We ran r2SCAN ΔSCF on r2SCAN+rVV10 geometries on an S atom (bonded to H and C, and to Ta of the surface) of intact adsorbed EtSH on a-Ta₂O₅ with OH coverage of 4.7 nm⁻² (coverage 0.79 × 10¹⁴ cm⁻²) (remark: not checked against measurements; one small patch, and a learned potential made the glass; the surface is metastable, as it has a lower form) and found that its S 2p3/2 XPS chemical shift with respect to gaseous ethanethiol (S bonded to H and C) is -0.67 eV, its initial-state part of the S 2p3/2 shift (relative to S bonded to H and C in gaseous EtSH) is 0.88 eV and its final-state (screening) part of the S 2p3/2 shift (relative to S bonded to H and C in gaseous EtSH) is -1.55 eV.
We ran PBEsol ΔSCF on r2SCAN+rVV10 geometries on an S atom (bonded to 2 Si and Ti of the surface) of reacted SOCl2 (split into S (on Si and Ti), O (on Si and Ti) and 2 × Cl (on Ti)) on bare C54-TiSi2(001) (coverage 0.64 per nm²) (remark: not checked against measurements; the thin slab distorts; the surface is metastable, as it has a lower form; other products may be lower) and found that its ΔBE(S 2p3/2) vs. S bonded to O and 2 Cl in SOCl₂(g) (adsorbate-free surface work function added) is -8.09 eV.
When an S atom (in OS; bonded to O, and to Ti of the surface) of reacted SOCl2 (split into OS (on Ti) and 2 × Cl (on Ti)) on bare TiN(100) (coverage 0.86 per nm²) is calculated with RPBE ΔSCF on r2SCAN+rVV10 geometries (remark: not checked against measurements; other products may be lower), the ΔBE(S 2p3/2) vs. S bonded to O and 2 Cl in SOCl₂(g) (adsorbate-free surface work function added) is -9.54 eV.
When an S atom (bonded to 3 Ru of the surface) of adsorbed atomic S on O(2×2)/Ru(0001) surface with hcp-site O at 1/4 ML coverage (coverage 0.99 × 10¹⁴ cm⁻²) is calculated with PBEsol ΔSCF on r2SCAN+rVV10 geometries (remark: not checked against measurements), the shift in S 2p3/2 core ionisation energy (binding energy plus adsorbate-free surface work function) relative to sulfur attached to 2 H in H₂S gas is -3.25 eV.
When an S atom (bonded to H and C, and to Ti of the surface) of intact adsorbed MeSH on clean (101)-oriented anatase-type TiO₂ surface (coverage 0.86 × 10¹⁴ cm⁻²) is calculated with r2SCAN ΔSCF on r2SCAN+rVV10 geometries (remark: not checked against measurements), the core-level S 2p3/2 binding-energy shift (relative to S bonded to H and C in gaseous MeSH) is -0.21 eV, the initial-state part of the S 2p3/2 shift (relative to S bonded to H and C in gaseous MeSH) is 1.48 eV and the final-state (screening) part of the S 2p3/2 shift (relative to S bonded to H and C in gaseous MeSH) is -1.69 eV.
We ran RPBE ΔSCF on r2SCAN+rVV10 geometries on an S atom (in C4H9S; bonded to C, and to 2 Si of the surface) of reacted BuSH (split into C4H9S (on Si) and H (on Si)) on bare (010) surface of NiSi (space group Pnma, b < a and b < c) (coverage 0.89 × 10¹⁴ cm⁻²) (remark: not checked against measurements; the thin slab distorts; the surface is metastable, as it has a lower form; other products may be lower) and found that its core-level S 2p3/2 binding-energy shift (relative to S bonded to H and C in gaseous BuSH, after adding the adsorbate-free surface's work function) is -1.74 eV.
When an S atom (bonded to H and C, and to Cu of the surface) of intact adsorbed EtSH on clean Cu₂O(111) (coverage 0.81 × 10¹⁴ cm⁻²) is calculated with r2SCAN ΔSCF on r2SCAN+rVV10 geometries (remark: not checked against measurements; another termination may be more stable; the surface is metastable, as it has a lower form; less sure, as electrons probably drifted into a level that the hole pulls down), the S 2p3/2 XPS chemical shift with respect to gaseous ethanethiol (S bonded to H and C) is 0.22 eV and the final-state (screening) part of the S 2p3/2 shift (relative to S bonded to H and C in gaseous EtSH) is -2.25 eV.
When an S atom (bonded to H and C, and to Ta of the surface) of intact adsorbed MeSH on distorted, bare (100) slab of cubic TaN (coverage 0.65 × 10¹⁴ cm⁻²) is calculated with r2SCAN ΔSCF on r2SCAN+rVV10 geometries (remark: not checked against measurements; the thin slab distorts; the surface is metastable, as it has a lower form; the slab is probably too thin, so it may be 0.4 eV off), the core-level S 2p3/2 binding-energy shift (relative to S bonded to H and C in gaseous MeSH, after adding the adsorbate-free surface's work function) is -1.77 eV, the initial-state part of the S 2p3/2 shift (relative to S bonded to H and C in gaseous MeSH, after adding the adsorbate-free surface's work function) is 1.64 eV and the final-state (screening) part of the S 2p3/2 shift (relative to S bonded to H and C in gaseous MeSH, after adding the adsorbate-free surface's work function) is -3.41 eV.
When an S atom (in SH; bonded to H, and to Ge of the surface) of the adsorbed product of the step H2S → SH* + H* (H2S dissociates at a bond to H) on bare Ge(100), with buckled dimers (p(2×2)) (coverage 0.78 per nm²) is calculated with r2SCAN ΔSCF on r2SCAN+rVV10 geometries (remark: not checked against measurements; the product may have lower forms), the S 2p3/2 XPS peak shift in binding energy, referenced to S with 2 bonded H neighbours in H₂S vapour is -3.44 eV, the S 2p3/2 BE shift, initial-state part (reference: S bonded to 2 H in gas-phase H₂S) is -0.18 eV and the S 2p3/2 final-state shift (screening part only) vs. S bonded to 2 H in H₂S(g) is -3.26 eV.
We ran r2SCAN ΔSCF on r2SCAN+rVV10 geometries on an S atom (bonded to 2 O, and to Mo of the surface) of intact adsorbed SO2 on bare (110)-oriented molybdenum surface (coverage 0.89 × 10¹⁴ cm⁻²) (remark: not checked against measurements; at best metastable, as a reacted form is lower) and found that its shift in S 2p3/2 core ionisation energy (binding energy plus adsorbate-free surface work function) relative to sulfur attached to 2 O in SO₂ gas is -5.86 eV, its initial-state S 2p3/2 binding energy shift (vs. S bound to 2 O in gaseous SO₂, work function of the adsorbate-free surface added) is -1.09 eV and its final-state (FS) term of the S 2p3/2 CLS (ref. S bound to 2 O in SO₂ gas, adsorbate-free surface WF added) is -4.77 eV.
When an S atom (bonded to O and 2 Cl, and to Ir of the surface) of intact adsorbed SOCl2 on Ir(111), with a quarter layer of O in fcc hollows (2×2) (coverage 0.98 per nm²) is calculated with RPBE ΔSCF on r2SCAN+rVV10 geometries (remark: not checked against measurements; at best metastable, as a reacted form is lower), the ΔBE(S 2p3/2) vs. S bonded to O and 2 Cl in SOCl₂(g) (adsorbate-free surface work function added) is -3.01 eV.
When an S atom (in F3S; bonded to 3 F, and to O of the surface) of reacted SF4 (split into F3S (on Hf and O) and F (on Hf)) on bare, unpassivated (1̄11) surface of the monoclinic polymorph of HfO₂ (coverage 0.76 × 10¹⁴ cm⁻²) is calculated with PBEsol ΔSCF on r2SCAN+rVV10 geometries (remark: not checked against measurements; other products may be lower; less sure, as electrons probably drifted into a level that the hole pulls down), the S 2p3/2 XPS peak shift in binding energy, referenced to S with 4 bonded F neighbours in SF₄ vapour is -2.82 eV.